Sn2SrCs2Se4 (space group C2/m, no. 12), (010) slab, 6.3 Å thin film by SG4 (remark: doubtful: the cells may differ in a second way, such as a distortion that only some of them made, so their differences needn't come from the stated change) => surface energy 0.34 J/m²
InKO2 (space group R-3m, no. 166), neutral K vacancy (V_K), supercell of 28 atoms by GGA-PBEsol => net spin moment of the cell 1 μB, largest spin moment on one atom 0.095 μB
Ta2TiC2 (space group C2/c, no. 15) by HSE (remark: doubtful: it includes the strain energy of another functional's geometry) => formation energy -0.79 eV per atom
ScZr2Rh4Zn (space group R-3m), (11-20) surface, 4.5 Å film by r²SCAN => density of states within about 0.2 eV of the Fermi level 0.456 states/eV per atom
In3AlN2As2 (space group Cm), (010) surface, 3.6 Å film by GGA-PBEsol => surface energy 0.41 J/m²
IrNbSr (space group P4/nmm, no. 129), (100) slab, 6.8 Å thin film by HSE (remark: doubtful: it includes the strain energy of another functional's geometry) => surface energy 1.41 J/m²
PbSn3Se4 (space group Cmmm) by HSE => theoretical gap between filled and empty levels 0.068 eV
CoAsS (space group P213), Sb substituting for As, 1 in 8 by DFT-LDA (remark: doubtful: it includes the strain energy of another functional's geometry) => substitution energy 0.79 eV
GaHf3N (space group Cmcm, no. 63), (110) slab, 12.7 Å thin film by r²SCAN => work function 3.53 eV
GaPd14V (space group P4/mmm, no. 123), neutral Pd vacancy (Vac_Pd) (site 5 of 5), supercell of 32 atoms by GGA-PBEsol => density of states within about 0.4 eV of the Fermi level 1.084 states/eV per atom
CuHgInTe3 (space group Cm), (010) surface, 4.4 Å film by HISS => ionization energy 5.56 eV
HfNb3C2N2 (space group Cm), (010) surface, 7.7 Å film by HISS => work function 4.12 eV
CuAu4 (space group I4/mmm, no. 139), (101) slab, 11.3 Å thin film by HSE => density of states within about 0.2 eV of the Fermi level 0.278 states/eV per atom
Al3Ga2Mg2 (space group C2/m, no. 12), (100) slab, 9.4 Å thin film by r²SCAN => mean distance to the nearest neighbour 2.671 Å, distance between the film's outermost nuclei 7.874 Å, shortest distance between two atoms 2.581 Å
Pt5Co3 (space group P4/mmm, no. 123) by GGA-PBEsol => lattice constant a 2.692 Å, lattice constant c 14.90 Å, density 17.72 g/cm³, mean distance to the nearest neighbour 2.598 Å, shortest distance between two atoms 2.587 Å
W5V8 (space group R-3m, no. 166) by GGA-PBEsol => density of states within about 0.4 eV of the Fermi level 0.909 states/eV per atom
HfZr5N5 (space group P-1), Mo substituting for Zr (site 3 of 3), 1 in 15 by r2SCAN+SOC (remark: doubtful: it includes the strain energy of another functional's geometry) => substitution energy 2.63 eV
ZrTeS4 (space group P2/m) by MACE-MPA-0+D3(BJ) (machine-learned potential) => volume 23.6 Å³ per atom
Ga2InTe3 (space group C2/m, no. 12), nanosheet, number of layers: 2 by HSE06+D3 => theoretical band gap 1.94 eV
MgLa2Rh3Ge4 (space group P-4m2), K substituting for La, 1 in 8 by LAK => density of states within about 0.4 eV of the Fermi level 0.580 states/eV per atom
Sc4RhZnGa2 (space group R-3m) by r2SCAN+SOC => density of states within about 0.4 eV of the Fermi level 0.490 states/eV per atom
TlOsO3 (space group R-3, no. 148), (10-11) slab, 9.0 Å thin film by HSE => theoretical smallest direct gap 0.732 eV
Ga2In3N5 (space group I-4m2, no. 119), Cd-on-In substitution (Cd_In) (site 2 of 2), site fraction 1/15 by r²SCAN => substitution energy 2.32 eV
Cu2Ba2O3, slab model of the (100) surface, around 13 Å in thickness, indices relative to the ordered structure's axes, outermost Ba exchanged for Sr by rev-vdW-DF2 => ionization energy 4.11 eV
ZnBa4O (space group Cmcm, no. 63) by r²SCAN => density of states within about 0.4 eV of the Fermi level 0.911 states/eV per atom
V6MoGe (space group Pm-3) by GGA-PBEsol => density of states within about 0.4 eV of the Fermi level 0.960 states/eV per atom
Ir3Hf5 (space group P63/mcm, no. 193), Au-on-Ir substitution (Au_Ir), doped with 16.7% gold by DFT-LDA => density of states within about 0.4 eV of the Fermi level 0.887 states/eV per atom
FeSrO6I (space group P312, no. 149) by BLYP (remark: not the ground state) => largest spin moment on one atom 3.929 μB
NaSbS2, slab model of the (001) surface, ~11 Å thick, outermost Na replaced by Li by optB88-vdW => theoretical band gap 0.46 eV
CoFe2Ge (space group F-43m, no. 216) by GGA-PBEsol => lowest optical phonon at the zone centre (negative if imaginary) 217.9 cm⁻¹
LaTa6Sn6 (space group P6/mmm), neutral Ta vacancy, 26-atom cell, from the pure elements by GGA-PBEsol => formation energy 2.18 eV
Mo2S2SeTe, Br-on-Se substitution (Br_Se) in a sheet, site fraction 1/6 by HISS (remark: doubtful) => ionization energy 5.05 eV